Q: What does r²SCAN give for cubic ScLiZnAl [No. 216]?
A: The energy of formation is -0.3 eV per atom.

Task: estimate the optB88-vdW result for trigonal Mn3HgS2Te2 [No. 156] (remark: not the ground state).
Answer: density of states within about 0.2 eV of the Fermi level 0.475 states/eV per atom, spin polarisation near the Fermi level -74.58 % and largest spin moment on one atom 4.353 μB

Q: What does r²SCAN give for tetragonal Pd3Zn [No. 139]?
A: The density is 10.98 g/cm³, the mean distance to the nearest neighbour is 2.731 Å, the lattice constant a is 3.898 Å, the lattice constant c is 7.655 Å and the mean distance from the Zn site to its 12 nearest neighbours is 2.740 Å.

Task: estimate the MGGAC result for Y2InCu3O6 [C2/m].
Answer: computed band gap 2.2 eV

Q: What does PBEsol give for orthorhombic CdZn2O3 [No. 36]?
A: The volume is 13 Å³ per atom.

Task: estimate the HSE06 result for tetragonal BaSn2S3 [No. 139].
Answer: computed band gap 0.9 eV

Task: estimate the PBEsol+D3(BJ) result for monoclinic Zn5CdS4Te2 [No. 8] (remark: doubtful: it includes the strain energy of another functional's geometry).
Answer: energy of formation -0.6 eV per atom

Task: estimate the LAK result for orthorhombic ZnAg3 [No. 47] (at the lattice parameters of MgAg3).
Answer: density of states within about 0.2 eV of the Fermi level 0.281 states/eV per atom and mean Fermi velocity 11.74 10⁵ m/s

Q: What does PBEsol give for CsRbCa2Bi2 [P4mm]?
A: The energy of formation is -0.7 eV per atom.

Task: estimate the LDA result for orthorhombic Cu2CdSnSe2Te2 [No. 42].
Answer: volume 26 Å³ per atom

Q: What does HSE06 give for rhombohedral CuSiAsSe [No. 160] (remark: doubtful)?
A: The computed band gap is 0.2 eV.

Q: What does MACE-MPA-0 (machine-learned potential) give for rhombohedral LaNiCuGa [No. 160]?
A: The shear modulus (Hill average) is 28.53 GPa, the Young's modulus (Hill average) is 75.72 GPa, the elastic constant C11 is 128.5 GPa, the elastic constant C12 is 60.66 GPa, the elastic constant C13 is 47.22 GPa and the elastic constant C33 is 99.32 GPa.

Task: estimate the PBEsol+D3(BJ) result for monoclinic Zn7SeS5Te [No. 8] (remark: doubtful: it includes the strain energy of another functional's geometry).
Answer: energy of mixing from Zn7Se6Te and Zn7S6Te in the Imm2 structure 0.895 meV/atom

Q: What does r²SCAN give for Sn2Si3C4Ge [R3m] (at 1.5 GPa)?
A: The lattice constant a is 3.405 Å, the lattice constant c is 42.87 Å, the density is 5.121 g/cm³, the mean distance to the nearest neighbour is 2.004 Å, the shortest distance from Sn to its first shell of neighbours is 2.123 Å and the longest distance from Sn to its first shell of neighbours is 2.216 Å.

Q: What does PET-OMAD-S+D3(BJ) (machine-learned potential) give for trigonal Mo3S3Se2Te [No. 156] (under uniaxial strain of +1.6% in the [1-100] direction, other dimensions fixed)?
A: The lowest optical phonon at the zone centre (negative if imaginary) is 27.77 cm⁻¹.

Task: estimate the PET-MAD-S 1.6 (machine-learned potential) result for tetragonal ordered ScIn0.5Al0.5 [No. 123].
Answer: volume 21 Å³ per atom

Q: What does OFR2 give for rhombohedral LuGaB2O6 [No. 148]?
A: The computed smallest direct gap is 5.105 eV.

Q: What does HSE06 give for hexagonal SrPdSb [No. 187] (uniaxial [1-100] strain of +2%)?
A: The density of states within about 0.2 eV of the Fermi level is 0.461 states/eV per atom, the mean Fermi velocity is 6.429 10⁵ m/s, the energy relative to the unstrained cell is 1.045 meV/atom and the uniaxial stress, positive in tension is 0.699 GPa.

Q: What does MS1 give for In2H2I3Br [Fmm2]?
A: The energy of formation is -0.3 eV per atom.

Q: What does PBEsol give for hexagonal AgAl4 [No. 187]?
A: The density of states within about 0.2 eV of the Fermi level is 0.401 states/eV per atom.

Q: What does HSE06 give for rhombohedral SrCaBi2O6 [No. 146] (-0.75% (10-10) biaxial strain)?
A: The computed smallest direct gap is 3.674 eV, the energy relative to the unstrained cell is 0.719 meV/atom and the mean in-plane stress, positive in tension is -1.009 GPa.

Q: What does PBEsol give for trigonal CaMg2Se3 [No. 164]?
A: The computed band gap is 2.3 eV.

Q: What does HSE06 give for La2Ni2Sn [Immm]?
A: The volume is 22 Å³ per atom.

Q: What does r²SCAN give for orthorhombic Cd2Pb3S3Se2 [No. 44] (at the lattice parameters of Cd2Hg3S3Se2)?
A: The mean distance to the nearest neighbour is 2.538 Å and the mean distance from the Pb site to its 4 nearest neighbours is 2.705 Å.